Computed values

[ωB97X-D3(BJ)] gas-phase conversion of TiCl3F to TiCl2F2 via protonolysis by HF with release of HCl: activation entropy at 298 K and 1 bar (from separated reactants, singlet path) = -139.2 J/(mol K), zero-point contribution to the activation enthalpy (from separated reactants, singlet path) = -3.4 kJ/mol
[RPBE on r2SCAN geometries] PtAl2 in Fm-3m, No. 225, vacancy-mediated migration of Mg, on Al's site, paired with a vacancy of Al (remark: not checked against measurements; activation energies built on it missed their lab check): migration barrier (in all three dimensions) = 0.87 eV, top of the highest hop in which the guest moves (above the lowest guest-vacancy pair) = 0.41 eV
[TASK] C on O's site with added H near the interface of amorphous SiO2 on amorphous InGaZnO4 (model 2), 1.7 Å into the amorphous SiO2 from interface 1 (remark: one site in one model; the passivant doesn't stay bonded at the defect; includes a wider rearrangement of the stack; an unsure charge correction; the same calculation in HSE06 missed its lab check): transition level above valence band of amorphous InGaZnO4 (+4/+1) = 0.53 eV
[optB88-vdW on rev-vdW-DF2 geometries] uncoated beta-Ga2O3(010), ordered monolayer of the carboxylic acid C13H26O2 (R-COOH → RCOO* + H*, R = dodecyl, H* on a surface anion), 4.37 molecules per nm², 3 per cell (remark: not checked against measurements; the uncoated surface has a lower, rebuilt form): reaction energy per molecule (from the uncoated surface and the gas, negative if favourable) = -3.82 eV
[HSE06 + transition-state theory with r2SCAN prefactors] V_O defect in amorphous In-Ga-Zn oxide, In/Ga/Zn = 10/1/1, mean over samples (remark: a learned potential made the glass; not checked against measurements): log10 of the defect's diffusivity in cm²/s (charge +2, at 100 °C) = -19.8, log10 of the defect's diffusivity in cm²/s (charge +2, at 200 °C) = -15.9, log10 of the defect's diffusivity in cm²/s (charge +2, at 300 °C) = -13.5, log10 of the defect's diffusivity in cm²/s (charge +2, at 400 °C) = -11.8
[r²SCAN] Fe solute at the Σ19 (116)/[1-10] symmetrical tilt grain boundary of bcc Mo, substituting for Mo 0.9 Å from the boundary plane, one solute atom per 0.61 nm² (remark: this method missed its lab check): segregation energy from a substitutional site in bulk Mo (negative if bound) = -0.84 eV
[r2SCAN ΔSCF on r2SCAN+rVV10 geometries] β-Si3N4(0001) with 6.0 Si-H and 6.0 NH per nm², Hf atom (bonded to H and 4 Cl) of intact adsorbed HfCl4, coverage 0.67 per nm² (remark: not checked against measurements; less sure, as electrons probably drifted into a level that the hole pulls down; less sure for a transition metal in a compound): core-level Hf 4f7/2 binding-energy shift (relative to Hf bonded to 4 Cl in gaseous HfCl4) = -1.61 eV, final-state (screening) part of the Hf 4f7/2 shift (relative to Hf bonded to 4 Cl in gaseous HfCl4) = -1.13 eV
[r²SCAN] amorphous In-Ga-Zn oxide (In:Ga:Zn = 3:1:1), Ga atom (bonded to 4 O; to 5 O without the defect; 3.86 Å from the defect) at an O vacancy holding two H (charge 0; as two H on metals; the missing O was bonded to 2 In and 1 Ga; nearest metals In at 1.8 Å, Ga at 2.0 Å, In at 2.9 Å, Zn at 3.1 Å and In at 3.3 Å) (remark: such values missed their lab check; a learned potential made the glass; includes a lasting rearrangement of the glass): quadrupole coupling C_Q of ⁷¹Ga = -28.2 MHz, field-gradient asymmetry η = 0.50
[r2SCAN+rVV10] pristine Cu2O(111), etch step HCl(g) → Cl (on 1 Cu) + H (on 1 O), with the surface's Cu-Cu formed, and Cu-Cu parted (HCl splitting its H-Cl bond, starting over Cu and O), 1.24 nm² cell (remark: the surface is metastable, as it has a lower form): highest occupied level of the slab (before the step, relative to vacuum) = -5.20 eV, lowest unoccupied level of the slab (before the step, relative to vacuum) = -4.31 eV, change in the cell's outward dipole (with the products adsorbed, from the surface before the step) = -0.06 e Å
[LC-ωPBE-D3(BJ)/SMD//B3LYP-D4 with no outer waters] the aqueous equilibrium [Co(H2O)6]²⁺ + C7H5N2⁻ ⇌ [Co(C7H6N2)(OH)(H2O)3]⁺ + 2 H2O, ligand, in any protonation state: benzimidazole (remark: the same calculation in ωB97M-V/SMD missed its lab check; the method's mean absolute error on like measurements is 10.4 log units): log10 of the binding constant at 25 °C = 13.1
[harmonic transition-state theory on RPBE//rev-vdW-DF2] TaSi2(10-12) surface reaction TaI5* → TaI4* + I* (Si-terminated slab, 11.8 at./nm² of preadsorbed Si), 1.53 nm² cell (remark: an adsorbed state may be short-lived; the saddle has no imaginary mode on a rigid slab; may be too fast, as any rise to the separated fragments isn't counted): log10 of the forward rate constant in s⁻¹ (200 °C) = 13.0, log10 of the forward rate constant in s⁻¹ (300 °C) = 12.9, log10 of the forward rate constant in s⁻¹ (400 °C) = 12.9
[HISS] interstitial H near the interface of Si3N4 on the polar faces of GaN, 2.3 Å into the GaN from interface 1, the Ga face, (0001), of GaN against Si3N4, bonded to 1 N at charge +1, bonded to 2 Ga at charge -1 (remark: one site in one model; the same calculation in HSE06 missed its lab check): effective correlation energy U (charge 0) = -2.03 eV